{"formula": "cubic intermetallic MgFe2", "sg": "Fd-3m, No. 227", "case": "neutral Fe-on-Mg antisite defect (Fe_Mg), supercell size: 24 atoms", "xc": "HSE06", "DOS near E_F (about ±0.4 eV) [states/eV per atom]": 0.473, "degree of spin polarisation around E_F [%]": -41.12, "total magnetization of the cell [Bohr magnetons]": 46.96, "largest atomic spin magnetic moment [Bohr magnetons]": 3.329}
{"formula": "delafossite AgAlO2", "sg": "R-3m, No. 166", "case": "As substituting for O (As_O), sublattice concentration 1/14", "xc": "SevenNet-0 (machine-learned potential)", "substitution energy [eV]": 4.9}
{"formula": "Ra2TeF2", "sg": "I4/mmm", "case": "(100) surface, 8.9 Å film", "xc": "HSE06", "calculated smallest direct gap [eV]": 1.131}
{"formula": "Pb6S5", "sg": "C2/m", "case": "(110) surface, 17.6 Å film", "xc": "HSE03", "DOS near E_F (about ±0.2 eV) [states/eV per atom]": 0.249}
{"formula": "orthorhombic yttrium aluminum oxide YAlO3", "sg": "Pnma, No. 62", "case": "W substituting for Al (W_Al), sublattice concentration 1/8", "xc": "HSE06", "remark": "doubtful: differences from other cells or methods may come from unequal k-meshes, smearings or other settings", "largest atomic spin magnetic moment [Bohr magnetons]": 1.549}
{"formula": "trigonal yttrium nickel gold boride YNi3AuB", "sg": "P-31m, No. 162", "case": "Ga substituting for B (Ga_B), sublattice concentration 1/6", "xc": "HSE06", "DOS near E_F (about ±0.4 eV) [states/eV per atom]": 0.337}
{"formula": "BiMnSe3", "sg": "P21/m", "xc": "PBEsol", "cell volume per atom [Å^3/atom]": 23}
{"formula": "ZrBrCl", "case": "neutral Br-on-Cl antisite defect (Br_Cl) in a sheet, supercell size: 36 atoms", "xc": "HISS", "E_vac − E_CBM [eV]": 3.7}
{"formula": "tetragonal intermetallic Ir3Ga2Al", "sg": "P4/mmm, No. 123", "case": "Sn substituting for Ga (Sn_Ga), sublattice concentration 1/8", "xc": "BEEF-vdW", "remark": "doubtful: the average over energy may be far from the value at the Fermi level itself, and can even change the other way", "DOS near E_F (about ±0.4 eV) [states/eV per atom]": 0.296}
{"formula": "Mg4LaZn8", "sg": "C2/m", "case": "neutral Zn-on-Mg antisite (site 1 of 2), 26-atom cell", "xc": "HSE06", "DOS near E_F (about ±0.4 eV) [states/eV per atom]": 0.239}
{"formula": "Bi3Sb3S2Te7", "sg": "P1", "xc": "PET-OMat-S+D3(BJ) (machine-learned potential)", "remark": "doubtful", "formation energy from the elements [eV per atom]": -0.2}
{"formula": "orthorhombic strontium lithium aluminum selenide SrLi2AlSe4", "sg": "I222, No. 23", "xc": "PBEsol", "a-axis length [angstrom]": 6.944, "unit cell dimension b [angstrom]": 6.947, "unit-cell edge length c [angstrom]": 7.668, "density [g cm⁻³]": 3.989, "mean distance to the closest neighbouring atom [angstrom]": 2.530, "Li–neighbour distance averaged over the 5 closest atoms [angstrom]": 2.828}
{"formula": "TeAsCl", "case": "nanosheet", "xc": "HISS", "remark": "doubtful", "E_vac − E_CBM [eV]": 5.1}
{"formula": "modified-fluorite RuO2", "case": "Ag substituting for Ru (Ag_Ru), sublattice concentration 1/8", "xc": "LAK", "remark": "doubtful: it includes the strain energy of another functional's geometry", "substitution energy [eV]": 3.4}
{"formula": "orthorhombic magnesium zirconium titanium oxide MgZrTiO5", "sg": "Cmc21, No. 36", "case": "N substituting for O (N_O) (site 5 of 5), N doping level: 10%", "xc": "DD-RSH-CAM", "calculated maximum gap around the Fermi energy [eV]": 3.510, "calculated HOMO-LUMO energy gap ΔE_HL [eV]": 3.510, "total magnetization of the cell [Bohr magnetons]": 1, "largest atomic spin magnetic moment [Bohr magnetons]": 0.622}
{"formula": "rhombohedral intermetallic Ti7Sn4", "sg": "R-3m, No. 166", "case": "(10-11) facet, t_film = 9.5 Å", "xc": "PET-OMAD-S (machine-learned potential)", "surface energy σ [J/m2]": 1.7}
{"formula": "rhombohedral ZnGaAsS", "sg": "R3m, No. 160", "case": "In substituting for Ga (In_Ga), sublattice concentration 1/13", "xc": "PBEsol", "substitution energy [eV]": 0.6}
{"formula": "tetragonal barium strontium iron oxide BaSr2Fe2O6", "sg": "I4/mmm, No. 139", "xc": "PBEsol", "remark": "not the ground state", "magnetic moment [μB per atom]": 0.8}
{"formula": "rubidium potassium fluoride RbK4F5", "case": "(110) slab, ~11 Å slab cut parallel to {321} of the cubic parent structure, with Na occupying the outermost K sites", "xc": "SOGGA", "E_vac − E_CBM [eV]": 1.3}
{"formula": "Ta8Zn", "case": "(110) film, about 14 Å thick", "xc": "PBEsol", "a-axis length [angstrom]": 3.381, "unit cell dimension b [angstrom]": 13.57, "mean distance to the closest neighbouring atom [angstrom]": 2.760, "z_max − z_min of the atomic positions [angstrom]": 11.18}
{"formula": "monoclinic indium gallium aluminum phosphide In2Ga3Al3P8", "sg": "Pm, No. 6", "case": "Ti substituting for Al (Ti_Al) (site 2 of 3), sublattice concentration 1/6", "xc": "PBEsol", "total magnetization of the cell [Bohr magnetons]": 1, "largest atomic spin magnetic moment [Bohr magnetons]": 0.663}
{"formula": "tetragonal intermetallic Fe6Co2Pd3Ni", "sg": "P4mm, No. 99", "xc": "HSE06", "DOS near E_F (about ±0.4 eV) [states/eV per atom]": 0.360, "degree of spin polarisation around E_F [%]": -44.59, "largest atomic spin magnetic moment [Bohr magnetons]": 3.448}
{"formula": "triclinic Sr2AlGeAs", "sg": "P-1, No. 2", "xc": "r2SCAN", "a-axis length [angstrom]": 4.283, "unit cell dimension b [angstrom]": 7.671, "unit-cell edge length c [angstrom]": 9.499}
{"formula": "tetragonal CdZn2STe2", "sg": "I-4m2, No. 119", "case": "neutral Zn self-interstitial (Zn_i), 30 atoms per supercell, pure elements as reference", "xc": "PBEsol", "formation energy [eV]": 1.7}